Calculated properties

| crystal | space group | method | result |
|---|---|---|---|
| Ba₂Pt₂Zn | Fdd2, orthorhombic | r2SCAN | Ba 5d partial density of states at the Fermi level per eV per Ba atom 0.52; Pt 5d partial density of states at the Fermi level per eV per Pt atom 0.14; Zn 3d partial density of states at the Fermi level per eV per Zn atom 0.007 |
| VNiRuIr | Pmmm, orthorhombic | r2SCAN | V 3d partial density of states at the Fermi level per eV per V atom 0.40; Ni 3d partial density of states at the Fermi level per eV per Ni atom 0.38; Ru 4d partial density of states at the Fermi level per eV per Ru atom 0.66; Ir 5d partial density of states at the Fermi level per eV per Ir atom 0.49 |
| IrPd₂Zn₃ | P4/mmm, tetragonal | r2SCAN | Ir 5d partial density of states at the Fermi level per eV per Ir atom 0.26; Pd 4d partial density of states at the Fermi level per eV per Pd atom 0.15; Zn 3d partial density of states at the Fermi level per eV per Zn atom 0.009 |
| Ti₅TaRh₆ | Immm, orthorhombic | r2SCAN | Ti 3d partial density of states at the Fermi level per eV per Ti atom 0.64; Ta 5d partial density of states at the Fermi level per eV per Ta atom 0.74; Rh 4d partial density of states at the Fermi level per eV per Rh atom 0.24 |
| Ta3NbC | C2/m | r2SCAN | Ta 5d partial density of states at the Fermi level per eV per Ta atom 0.55; Nb 4d partial density of states at the Fermi level per eV per Nb atom 0.80; C 2p partial density of states at the Fermi level per eV per C atom 0.095 |
| Y₃Fe₆Co₂Ni | R-3m, rhombohedral | r2SCAN | Y 4d partial density of states at the Fermi level per eV per Y atom 0.46; Fe 3d partial density of states at the Fermi level per eV per Fe atom 0.56; Co 3d partial density of states at the Fermi level per eV per Co atom 0.44; Ni 3d partial density of states at the Fermi level per eV per Ni atom 0.30 |
| Ba₂PdPt₂ | C2/c, monoclinic | r2SCAN | Ba 5d partial density of states at the Fermi level per eV per Ba atom 0.21; Pd 4d partial density of states at the Fermi level per eV per Pd atom 0.19; Pt 5d partial density of states at the Fermi level per eV per Pt atom 0.19 |
| Ba₈Cu₈O₁₉ | P1, triclinic | r2SCAN | Ba 5d partial density of states at the Fermi level per eV per Ba atom 0.019; Cu 3d partial density of states at the Fermi level per eV per Cu atom 0.27; O 2p partial density of states at the Fermi level per eV per O atom 0.15 |
| TaNi₂Ir | Amm2, orthorhombic | r2SCAN | Ta 5d partial density of states at the Fermi level per eV per Ta atom 0.20; Ni 3d partial density of states at the Fermi level per eV per Ni atom 0.28; Ir 5d partial density of states at the Fermi level per eV per Ir atom 0.21 |
| Fe₂Ni₆Ir | C2/m, monoclinic | r2SCAN | Fe 3d partial density of states at the Fermi level per eV per Fe atom 0.53; Ni 3d partial density of states at the Fermi level per eV per Ni atom 0.76; Ir 5d partial density of states at the Fermi level per eV per Ir atom 0.61 |
| Nb₃Zn | Pm-3m, cubic | r2SCAN | Nb 4d partial density of states at the Fermi level per eV per Nb atom 1.61; Zn 3d partial density of states at the Fermi level per eV per Zn atom 0.022 |
| Sc₄CuGa | Cm, monoclinic | r2SCAN | Sc 3d partial density of states at the Fermi level per eV per Sc atom 0.57; Cu 3d partial density of states at the Fermi level per eV per Cu atom 0.075; Ga 4s partial density of states at the Fermi level per eV per Ga atom 0.015; Ga 4p partial density of states at the Fermi level per eV per Ga atom 0.25 |
| MnCo₃Ge₂ | P-3m1, trigonal | r2SCAN | Mn 3d partial density of states at the Fermi level per eV per Mn atom 0.30; Co 3d partial density of states at the Fermi level per eV per Co atom 0.30; Ge 4s partial density of states at the Fermi level per eV per Ge atom 0.054; Ge 4p partial density of states at the Fermi level per eV per Ge atom 0.17 |
| SrCa4Ag2 | P21/m | r2SCAN | Sr 4d partial density of states at the Fermi level per eV per Sr atom 0.84; Ca 3d partial density of states at the Fermi level per eV per Ca atom 0.66; Ag 4d partial density of states at the Fermi level per eV per Ag atom 0.030 |
| ScZrAgIn | F-43m, cubic | r2SCAN | Sc 3d partial density of states at the Fermi level per eV per Sc atom 0.66; Zr 4d partial density of states at the Fermi level per eV per Zr atom 0.75; Ag 4d partial density of states at the Fermi level per eV per Ag atom 0.047; In 5s partial density of states at the Fermi level per eV per In atom 0.004; In 5p partial density of states at the Fermi level per eV per In atom 0.16 |
| Sc₅Fe₂Cu | I4/mcm, tetragonal | r2SCAN | Sc 3d partial density of states at the Fermi level per eV per Sc atom 0.70; Fe 3d partial density of states at the Fermi level per eV per Fe atom 0.41; Cu 3d partial density of states at the Fermi level per eV per Cu atom 0.059 |
| Mg₂Ir₅GaSi₂ | P4/mbm, tetragonal | r2SCAN | Ir 5d partial density of states at the Fermi level per eV per Ir atom 0.37; Ga 4s partial density of states at the Fermi level per eV per Ga atom 0.032; Ga 4p partial density of states at the Fermi level per eV per Ga atom 0.24; Si 3p partial density of states at the Fermi level per eV per Si atom 0.13 |
| La₂Ni₄InSn₃ | P-4m2, tetragonal | r2SCAN | Sn 5p partial density of states at the Fermi level per eV per Sn atom 0.46 |
| CaRu₄Sn₆ | I-42m, tetragonal | r2SCAN | Ca 3d partial density of states at the Fermi level per eV per Ca atom 0.33; Ru 4d partial density of states at the Fermi level per eV per Ru atom 0.87; Sn 5s partial density of states at the Fermi level per eV per Sn atom 0.029; Sn 5p partial density of states at the Fermi level per eV per Sn atom 0.31 |
| AgAu3Sn | Cmcm | r2SCAN | Ag 4d partial density of states at the Fermi level per eV per Ag atom 0.049; Au 5d partial density of states at the Fermi level per eV per Au atom 0.071; Sn 5s partial density of states at the Fermi level per eV per Sn atom 0.11; Sn 5p partial density of states at the Fermi level per eV per Sn atom 0.34 |
| CaNb₂Rh₃ | P4/mmm, tetragonal | r2SCAN | Ca 3d partial density of states at the Fermi level per eV per Ca atom 0.31; Nb 4d partial density of states at the Fermi level per eV per Nb atom 1.74; Rh 4d partial density of states at the Fermi level per eV per Rh atom 0.73 |
| Pd6Zn2B | Fm-3m | r2SCAN | Pd 4d partial density of states at the Fermi level per eV per Pd atom 0.18; Zn 3d partial density of states at the Fermi level per eV per Zn atom 0.011; B 2p partial density of states at the Fermi level per eV per B atom 0.17 |
| CaLaCo₄B₄ | P4/mmm, tetragonal | r2SCAN | Ca 3d partial density of states at the Fermi level per eV per Ca atom 0.23; La 5d partial density of states at the Fermi level per eV per La atom 0.47; La 4f partial density of states at the Fermi level per eV per La atom 0.11; Co 3d partial density of states at the Fermi level per eV per Co atom 0.42; B 2p partial density of states at the Fermi level per eV per B atom 0.18 |
| Ta₂Nb₃In | P4/mmm, tetragonal | r2SCAN | Ta 5d partial density of states at the Fermi level per eV per Ta atom 0.75; Nb 4d partial density of states at the Fermi level per eV per Nb atom 0.72; In 5s partial density of states at the Fermi level per eV per In atom 0.043; In 5p partial density of states at the Fermi level per eV per In atom 0.34 |
| YMn₁₂C₆ | R-3m, rhombohedral | r2SCAN | Y 4d partial density of states at the Fermi level per eV per Y atom 0.29; Mn 3d partial density of states at the Fermi level per eV per Mn atom 0.51; C 2p partial density of states at the Fermi level per eV per C atom 0.084 |
| Ti2Rh4Zn3 | P-3m1 | r2SCAN | Ti 3d partial density of states at the Fermi level per eV per Ti atom 0.57; Rh 4d partial density of states at the Fermi level per eV per Rh atom 0.39; Zn 3d partial density of states at the Fermi level per eV per Zn atom 0.009 |
| Ni₅ZnAl₆ | Cmmm, orthorhombic | r2SCAN | Ni 3d partial density of states at the Fermi level per eV per Ni atom 0.34; Zn 3d partial density of states at the Fermi level per eV per Zn atom 0.010; Al 3p partial density of states at the Fermi level per eV per Al atom 0.20 |
| SrScIr4 | F-43m | r2SCAN | Sr 4d partial density of states at the Fermi level per eV per Sr atom 0.14; Sc 3d partial density of states at the Fermi level per eV per Sc atom 0.31; Ir 5d partial density of states at the Fermi level per eV per Ir atom 1.22 |
| V₂FeRh₃ | Cmmm, orthorhombic | r2SCAN | V 3d partial density of states at the Fermi level per eV per V atom 0.76; Fe 3d partial density of states at the Fermi level per eV per Fe atom 0.59; Rh 4d partial density of states at the Fermi level per eV per Rh atom 0.33 |
| Ir₂Zn₃Ga | C2/c, monoclinic | r2SCAN | Ir 5d partial density of states at the Fermi level per eV per Ir atom 0.58; Zn 3d partial density of states at the Fermi level per eV per Zn atom 0.014; Ga 4s partial density of states at the Fermi level per eV per Ga atom 0.068; Ga 4p partial density of states at the Fermi level per eV per Ga atom 0.33 |
| YCu₂ZnGa | Imm2, orthorhombic | r2SCAN | Y 4d partial density of states at the Fermi level per eV per Y atom 1.01; Cu 3d partial density of states at the Fermi level per eV per Cu atom 0.14; Zn 3d partial density of states at the Fermi level per eV per Zn atom 0.016; Ga 4s partial density of states at the Fermi level per eV per Ga atom 0.048; Ga 4p partial density of states at the Fermi level per eV per Ga atom 0.70 |
| YbMgPd | Pnma, orthorhombic | r2SCAN | Yb 5d partial density of states at the Fermi level per eV per Yb atom 0.51; Yb 4f partial density of states at the Fermi level per eV per Yb atom 0.97; Pd 4d partial density of states at the Fermi level per eV per Pd atom 0.11 |